compound, symmetry, system, theory, remark, result
Ti2Si3, P63/mmc, "Zr substituting for Ti, 1 in 16", AM05, doubtful: it includes the strain energy of another functional's geometry, substitution energy E_sub -0.24 eV
(11-20)-oriented BaBePH surface, "P3m1, trigonal", 9.9 Å film, HSE06, -, calculated lowest direct bandgap 2.312 eV
(311)-oriented alpha-Cr surface, -, 6.4 Å film, PBEsol, -, mean NN distance 2.240 Å; z_max − z_min of the slab's atomic positions 5.461 Å; shortest interatomic distance d_min 2.131 Å
RbScGeBr6, "P312, trigonal", -, PBEsol, -, GH 4.93 GPa; Young's modulus E in the Hill approximation 13.17 GPa; c11 27.25 GPa; c12 15.49 GPa; c13 9.69 GPa
HfSnTaSe6, "R3, rhombohedral", -, HSE06+D3(BJ), doubtful: it includes the strain energy of another functional's geometry, alloy formation enthalpy from the R-3 parent compounds Hf2TaSe6 and Sn2TaSe6 11.97 meV/atom
Sc3Ru2In3, "P31m, trigonal", -, r2SCAN, -, D(E) averaged from about 0.4 eV below to about 0.4 eV above EF 0.662 states/eV per atom
(100)-oriented K2NaNbO4 surface, "I-4, tetragonal", 8.6 Å film, PBEsol, -, mean NN distance 2.077 Å; z_max − z_min of the slab's atomic positions 9.321 Å; shortest interatomic distance d_min 1.833 Å
w-InN, -, "substitutional Fe on the In site (Fe_In), 1 in 18", HSE06, doubtful: it includes the strain energy of another functional's geometry, substitution energy E_sub 0.03 eV
La6AlTe2, P-62m, "(10-10) surface, 22.4 Å film", r2SCAN, -, D(E) averaged from about 0.2 eV below to about 0.2 eV above EF 1.248 states/eV per atom
CaTi2WO8, C2/m, "(100) surface, 10.5 Å film", r2SCAN, -, electron affinity 4.94 eV
Sc3AlTe6, R-3, -, CAM-B3LYP, doubtful: it includes the strain energy of another functional's geometry, alloy formation enthalpy from the R-3 parent compounds Sc2Te3 and Al2Te3 32.15 meV/atom
(100)-oriented In5PAs4 surface, "I4/mmm, tetragonal", 7.9 Å film, r2SCAN, -, surface formation energy 0.56 J/m^2
RbScHgF6, "P312, trigonal", -, HSE06, doubtful, c-axis length 5.830 Å
EuCrO4, I41/amd, "(110) surface, 10.3 Å film", HISS, -, calculated energy gap 1.62 eV
D022 TaAl3, I4/mmm, "Au substituting for Ta, 1 in 9", HSE06, -, D(E) averaged from about 0.4 eV below to about 0.4 eV above EF 0.166 states/eV per atom
Cd4Se3Te, Pm, "Cl substituting for Se (site 3 of 3), 1 in 12", MACE-MPA-0 (machine-learned potential), -, substitution energy E_sub -0.10 eV
(11-20)-oriented CrRu3 surface, "P-6m2, hexagonal", 8.0 Å film, vdW-DF-cx, -, E_vac − EF 4.55 eV
Hf2SnSe6, "P-31m, trigonal", "freestanding sheet, 3 layers", HSE06+D3, -, mean NN distance 2.674 Å; out-of-plane distance between the outermost atoms 16.02 Å; average layer spacing d_avg 6.442 Å
(11-20)-oriented MgPbSnSe3 surface, "P3m1, trigonal", 6.2 Å film, HSE06, -, electron affinity 3.92 eV
(110)-oriented wolframite-type ZnMoO4 surface, -, 7.2 Å film, HSE06, -, mean NN distance 1.793 Å; z_max − z_min of the slab's atomic positions 7.853 Å; shortest interatomic distance d_min 1.685 Å
V5Ru2, "C2/m, monoclinic", -, PET-OMAD-S (machine-learned potential), without LO-TO splitting, ω_max(Γ) 336 cm⁻¹
4Ha-TaSe2, -, "substitutional Br on the Se site (Br_Se) (site 1 of 4), 1 in 24", r2SCAN+D3(BJ), -, substitution energy E_sub -0.40 eV
InAlPAs, "I2_12_12_1, orthorhombic", "substitutional Cd on the Al site (Cd_Al), 1 in 8", MACE-MPA-0 (machine-learned potential), -, substitution energy E_sub 1.10 eV
MnCo2Al3, "P4/mmm, tetragonal", -, PBEsol, -, D(E) averaged from about 0.4 eV below to about 0.4 eV above EF 0.531 states/eV per atom; spin polarisation in the vicinity of the Fermi level -21.80 %; maximum local spin moment 1.955 μ_B
CaCuF5, "C2/c, monoclinic", -, r2SCAN, not the ground state, maximum local spin moment 1.265 μ_B
C15 TaV2, -, "substitutional Cd on the vanadium site (Cd_V), 1 in 16", r2SCAN+rVV10+SOC, -, substitution energy E_sub 1.17 eV
CaTi2Ga4, I4/mmm, "(100) surface, 10.2 Å film", LDA, doubtful: it includes the strain energy of another functional's geometry, surface formation energy 1.68 J/m^2
PtNiPb2O6, "R3, rhombohedral", -, HSE06, not the ground state, D(E) averaged from about 0.4 eV below to about 0.4 eV above EF 0.003 states/eV per atom; maximum local spin moment 1.745 μ_B
Cd4Zn2Se5Te, "P3m1, trigonal", "substitutional Sb on the Se site (Sb_Se) (site 2 of 5), 1 in 15", r2SCAN, -, substitution energy E_sub 2.38 eV
SC16 GaAs, -, "substitutional P on the Ga site (P_Ga), 1 in 16", r2SCAN, -, unit-cell edge length a 6.962 Å; average nearest-neighbor distance at the 4-coordinate dopant site 2.509 Å; change in cell volume per atom -0.028 %
YScAgCu, F-43m, "(110) surface, 4.8 Å film", r2SCAN, -, mean NN distance 2.685 Å; z_max − z_min of the slab's atomic positions 3.004 Å; shortest interatomic distance d_min 2.606 Å
titanite-type CaAlSiO4F, -, -, r2SCAN, -, Debye temperature from elastic constants 735.0 K